Computed values

With optB88-vdW, we obtain for a magnesium atom occupying a sodium lattice site in Na$_{2}$LiAu$_{3}$ in P6$_{3}$/mmc, hexagonal (1 out of 12) (remark: doubtful: it includes the strain energy of another functional's geometry) a substitutional energy of 0.11 eV. With hybrid DFT (HSE06), we obtain for a hafnium atom occupying a zirconium lattice site in a sheet of ordered Zr$_{0.5}$Ti$_{0.5}$S$_{2}$ (1 out of 6) an IP of 6.75 eV. With DFT (r2SCAN), we obtain for TaTi$_{3}$Ru$_{4}$Ni$_{4}$Pt$_{4}$ in Immm, orthorhombic a calculated band gap of 0.00 eV. Calculations on a neutral Sn-on-Ge antisite (next to 1 Si and 3 Sn) in Si2GeSn in P3m1 (36-atom cell) with DFT (r2SCAN) yield a mean radial displacement of the defect's first coordination shell (positive outward) of 0.139 Å and a max. displacement of host atoms of 0.147 Å. Calculations on In3S4 in I41/amd with HISS yield an electronic density of states near the Fermi level (within about 0.4 eV) of 0.293 states/eV per atom. With optB86b-vdW, we obtain for a carbon atom occupying an oxygen lattice site in alpha-SnO in P4/nmm, tetragonal (1 out of 16) (remark: doubtful: it includes the strain energy of another functional's geometry) a substitutional energy of 6.43 eV. With v2-sregTM, we obtain for the (010) facet of TaNb$_{2}$Mo$_{2}$Si$_{10}$ in Fmmm, orthorhombic (slab thickness = 8.0 Å) an electronic density of states near the Fermi level (within about 0.2 eV) of 0.426 states/eV per atom. With DFT (r2SCAN), we obtain for the (010) surface of Ba2Cu2BiS5 in C2/m (8.1 Å film) an electronic density of states near the Fermi level (within about 0.2 eV) of 0.508 states/eV per atom. Calculations on a neutral Ga-on-Zn antisite (site 3 of 3) in ScZn3GaO6 in R3m (33-atom cell, from the pure elements) with DFT (r2SCAN) yield a formation energy E$_{f}$ of 0.32 eV. With MACE-MPA-0 (machine-learned potential), we obtain for a neutral aluminum-on-copper antisite defect (next to 1 Al, 3 Co and 8 Cu) in Co$_{2}$PtCu$_{12}$Al in C2/m, monoclinic (32-atom cell, μ$_{i}$ = μ$_{i}$(pure element)) a formation energy E$_{f}$ of -0.95 eV. Calculations on an arsenic atom occupying a silicon lattice site (site 3 of 5) in Si$_{5}$C in P2/m, monoclinic (1 out of 20) with r2SCAN+SOC yield a substitutional energy of -0.18 eV. With DFT (r2SCAN), we obtain for the (010) facet of Fe$_{5}$PtPdNi$_{3}$ in Amm2, orthorhombic (slab thickness = 3.6 Å) a net magnetization of 1.89 μ_B/atom.